Calculated properties

r2SCAN meta-GGA predicts that Hf3ZrPd4Ge4 (Pm) has a volume of 16.9 Å³ per atom.
HISS gives AgHF2 (P6_3/mmc, hexagonal) (+2.4% biaxial strain in (0001), no Poisson relaxation) a theoretical smallest direct gap of 4.751 eV, an energy relative to the unstrained cell of 3.672 meV/atom and a mean in-plane stress, positive in tension of 1.599 GPa.
r2SCAN meta-GGA gives strontium palladium bismuth oxide (SrPdBi2O6) (R3, rhombohedral) (remark: doubtful: the cell is unstable against strain in DFT) an elastic constant C11 of 123.7 GPa, an elastic constant C12 of 153.2 GPa, an elastic constant C13 of 74.23 GPa, an elastic constant C33 of 106.3 GPa and an elastic constant C44 of 29.45 GPa.
PBEsol+D3(BJ) gives Cu4ZnAl intermetallic (C2/m, monoclinic) (remark: doubtful: it includes the strain energy of another functional's geometry) a formation energy of -0.14 eV per atom.
HSE06 hybrid DFT predicts that Nb2Co2Al intermetallic (Immm, orthorhombic) has a bulk modulus of 208 GPa.
vdW-DF-cx predicts that NaSbV4O12 (P-1) (+1% biaxial strain in the (001) plane) has an electron effective mass of 3.36 electron masses.
r2SCAN meta-GGA gives Y2Nb3FeGe4 (C222) a formation energy of -0.59 eV per atom.
PET-MAD-S 1.6+D3(BJ) (machine-learned potential) predicts that AuC2N3 (Cmcm, orthorhombic) has a formation energy of 0.37 eV per atom.
r²SCAN+D3(BJ) gives Ca2NiO3Br (P4/nmm) a density of 4.323 g/cm³, a mean distance to the nearest neighbour of 2.157 Å, a lattice constant a of 3.701 Å, a lattice constant c of 14.96 Å and a mean distance from the Ni site to its 5 nearest neighbours of 1.878 Å.
PET-MAD-S 1.6 (machine-learned potential) predicts that Ga4AlN2As3 (R3m, rhombohedral) has a bulk modulus of 95 GPa.
GAM gives ordered HfSe2.5S0.5 (Pm, monoclinic) (constrained to the Ti2Se5S lattice) a density of states within about 0.2 eV of the Fermi level of 0.146 states/eV per atom.
SCAN+rVV10 predicts that 1T-VS2 (-1% (10-10) biaxial strain) has a density of states within about 0.2 eV of the Fermi level of 0.707 states/eV per atom and a mean Fermi velocity of 3.238 10⁵ m/s.
r2SCAN meta-GGA gives ordered KSnAs0.5Sb0.25P0.25 (Cm, monoclinic) a volume of 32.4 Å³ per atom.
r2SCAN meta-GGA predicts that cesium gold hydride (Cs4AuH3) (Fmmm, orthorhombic) (ordered, space group Fmm2) has an energy relative to the Pmmm order of 0.049 meV/atom.
GGA-PBEsol predicts that FeAuBi4 intermetallic (P2/m, monoclinic) (constrained to the FeAuSb4 lattice) has a theoretical band gap of 0.00 eV.
AM05 predicts that Ag2AuIn4 (C2/m) (remark: doubtful: it includes the strain energy of another functional's geometry) has a formation energy of -0.06 eV per atom.
mTASK predicts that potassium beryllium fluoride (KBe2F5) (C2, monoclinic) (+1% [001] uniaxial strain) has a theoretical band gap of 12.72 eV.
PET-OMAD-S (machine-learned potential) gives A15 V3Si (Pm-3n, cubic) (+0.75% [111] uniaxial strain) an energy relative to the unstrained cell of 0.469 meV/atom and a uniaxial stress, positive in tension of 1.595 GPa.
GGA-PBEsol gives ordered Ga1.5Al0.5NAs (Pm, monoclinic) a volume of 16.4 Å³ per atom.
r2SCAN meta-GGA predicts that Pt2NiZn (Pmmm) (spins alternating (001) planes) has a density of states within about 0.4 eV of the Fermi level of 0.703 states/eV per atom, a largest spin moment on one atom of 1.003 μB and an energy relative to the ferromagnetic start of 20.68 meV per Ni atom.
SevenNet-0 (machine-learned potential) gives antiperovskite Ca3SnO a shear modulus (Hill average) of 30.51 GPa, a Young's modulus (Hill average) of 76.90 GPa, an elastic constant C11 of 87.36 GPa, an elastic constant C12 of 36.50 GPa, an elastic constant C44 of 34.46 GPa and a Poisson's ratio (Hill average) of 0.260.
PET-OMat-S (machine-learned potential) predicts that ordered ScHf0.5Zr0.5Rh6 (I4/mmm, tetragonal) has a formation energy of -0.66 eV per atom.
PBEsol+DMFT gives Ba2FePbC6 (P4/mmm) a theoretical band gap of 0.00 eV.
OFR2 gives LiZn2ScO4 (I-42m) an electron effective mass of 0.39 electron masses.